When gaseous CH2NMe2⁺ (singlet, cation of: dimethylaminomethyl radical) is calculated with ωB97X-D3(BJ), the E_ZPE is 3.036 eV.
When gaseous Al(vinyl)Cl (name: chloro(vinyl)aluminium) is calculated with ωB97X-D3(BJ), the E_ZPE is 1.183 eV, the lowest harmonic vibrational wavenumber is 99 cm^-1 and the highest vibrational frequency in the harmonic approximation is 3211 cm^-1.
We ran ωB97X-D3(BJ) on gaseous PbCl⁺ (singlet, cation of: lead monochloride) and found that its E_ZPE is 0.025 eV and its harm. freq. is 403 cm^-1.
When gaseous SiH2(py) (name: dihydrido(pyridine)silicon) is calculated with ωB97X-D3(BJ), the E_ZPE is 2.918 eV.
When gaseous NbS2⁺ (singlet, cation of: niobium disulfide) is calculated with ωB97X-D3(BJ), the E_ZPE is 0.092 eV.
When gaseous c-C5F8⁺ (doublet, cation of: octafluorocyclopentene) is calculated with ωB97X-D3(BJ), the E_ZPE is 1.480 eV.
When gaseous In(vinyl)2⁺ (singlet, cation of: divinylindium) is calculated with ωB97X-D3(BJ), the E_ZPE is 2.297 eV.
When gaseous GeEtCl⁻ (doublet, anion of: chloro(ethyl)germanium) is calculated with ωB97X-D3(BJ), the E_ZPE is 1.776 eV.
When gaseous IrCp(CO)(py) (name: carbonyl(cyclopentadienyl)(pyridine)iridium) is calculated with ωB97X-D3(BJ), the E_ZPE is 5.046 eV.
When gaseous W(CO)5(N2)⁻ (doublet, in loosely held pieces, anion of: pentacarbonyl(dinitrogen)tungsten) is calculated with ωB97X-D3(BJ), the E_ZPE is 1.263 eV.
We ran ωB97X-D3(BJ) on gaseous RuI(CO)2 (name: dicarbonyliodoruthenium) and found that its E_ZPE is 0.474 eV, its lowest harmonic vibrational wavenumber is 40 cm^-1 and its highest vibrational frequency in the harmonic approximation is 2173 cm^-1.
We ran ωB97X-D3(BJ) on gaseous VO(NH2)⁻ (quartet, anion of: amidooxovanadium) and found that its E_ZPE is 0.704 eV, its lowest harmonic vibrational wavenumber is 171 cm^-1 and its highest vibrational frequency in the harmonic approximation is 3635 cm^-1.
We ran ωB97X-D3(BJ) on gaseous SnOI⁻ (singlet, anion of: iodooxotin) and found that its E_ZPE is 0.068 eV.
When gaseous GeH(SiH3)⁻ (doublet, anion of: hydrido(silyl)germanium) is calculated with ωB97X-D3(BJ), the E_ZPE is 0.800 eV, the lowest harmonic vibrational wavenumber is 183 cm^-1 and the highest vibrational frequency in the harmonic approximation is 2096 cm^-1.
When gaseous B(CF3)2⁺ (singlet, rearranged, cation of: bis(trifluoromethyl)boron) is calculated with ωB97X-D3(BJ), the E_ZPE is 0.873 eV.
When gaseous MgBr(NH2) (name: amidobromomagnesium) is calculated with ωB97X-D3(BJ), the E_ZPE is 0.683 eV, the lowest harmonic vibrational wavenumber is 114 cm^-1 and the highest vibrational frequency in the harmonic approximation is 3672 cm^-1.
When gaseous Si(iBu)F2⁻ (singlet, anion of: difluoro(isobutyl)silicon) is calculated with ωB97X-D3(BJ), the E_ZPE is 3.441 eV.
We ran ωB97X-D3(BJ) on gaseous Co(O2CH)⁺ (quartet, cation of: (formato)cobalt) and found that its E_ZPE is 0.650 eV, its lowest harmonic vibrational wavenumber is 355 cm^-1 and its highest vibrational frequency in the harmonic approximation is 3175 cm^-1.
When gaseous InI⁻ (doublet, anion of: indium monoiodide) is calculated with ωB97X-D3(BJ), the E_ZPE is 0.009 eV and the harm. freq. is 142 cm^-1.
We ran ωB97X-D3(BJ) on gaseous AlF3(thf)⁺ (doublet, in loosely held pieces, cation of: trifluoro(tetrahydrofuran)aluminium) and found that its E_ZPE is 3.353 eV.
We ran ωB97X-D3(BJ) on gaseous AlMe(OMe)2⁻ (doublet, anion of: dimethoxo(methyl)aluminium) (remark: the ion is at best metastable) and found that its E_ZPE is 3.202 eV.
We ran ωB97X-D3(BJ) on gaseous InMe2(PH3)⁺ (singlet, cation of: dimethyl(phosphine)indium) and found that its E_ZPE is 2.693 eV.
When gaseous SiHCl3⁺ (doublet, cation of: trichlorosilane (TCS)) is calculated with ωB97X-D3(BJ), the E_ZPE is 0.375 eV, the lowest harmonic vibrational wavenumber is 150 cm^-1 and the highest vibrational frequency in the harmonic approximation is 2390 cm^-1.
When gaseous HfOCl2⁺ (doublet, cation of: dichlorooxohafnium) is calculated with ωB97X-D3(BJ), the E_ZPE is 0.119 eV.